{"compound": "amorphous HfSiO4", "system": "reaction Hf-O + H2O → Hf-OH + H-O of one molecule with one Hf-O bond, at one 2.24 Å bond picked as typical, with the attacked Hf bonded to 6 O, and the leaving O to 1 Si and 2 Hf at angles of 104° and 127° to the bond", "method": "rev-vdW-DF2 on r²SCAN+rVV10 geometries", "remark": "barely checked against measurements; a learned potential made the glass; other bonds change too; probably about 0.2 eV too low, to judge by coupled cluster on molecules; the search is unsure in glasses with a metal; includes the molecule's move from another atom, where it may react more easily; the attacked bond doesn't fully break", "E_act with respect to the molecule's most favorable state next to the bond [eV]": 1.17}
{"compound": "uncovered Ru(0001) surface", "system": "reaction BH3 → BH2* + H* (dissociative adsorption), 1.01 nm² slab cell", "method": "rev-vdW-DF2//r²SCAN+rVV10", "remark": "r2SCAN+rVV10 missed its lab check on barriers", "forward reaction barrier from the adsorbed state [eV]": 0.31, "ETS − E(separated reactants) [eV]": -2.64, "reverse activation barrier Ea(rev) [eV]": 0.21}
{"compound": "H-terminated Si(111) with one H per top-layer Si atom", "system": "etch step (*Si)SiF3 + HF(g) + NH3(g) → *SiH + NH3(g) + SiF4(g) (HF breaking the last Si-Si back bond, with NH3 as the proton's relay; once the site has reacted with 2 HF), lateral cell area of 1.15 nm²", "method": "HSE06-D3(BJ)//r²SCAN+rVV10 with a ωB97M-V cluster correction", "remark": "r2SCAN+rVV10 missed its lab check on barriers", "intrinsic barrier from the adsorbed state [eV]": 0.40, "ETS − E_separated reactants [eV]": -0.44, "reverse barrier from the adsorbed products [eV]": 1.74, "maximum energy climb along the path through desorption, from any state to a later one [eV]": 0.43}
{"compound": "otherwise clean Si(001)-2×1, with one Ge atom just under the site", "system": "reaction Cl* + H* → HCl(g) (recombinative desorption) at neighbouring atoms of two dimers in one row (Si-Cl and Si-H), 2.36 nm² cell", "method": "RPBE//r²SCAN+rVV10", "remark": "r2SCAN+rVV10 missed its lab check on barriers; no saddle was found", "forward activation energy [eV]": 2.03}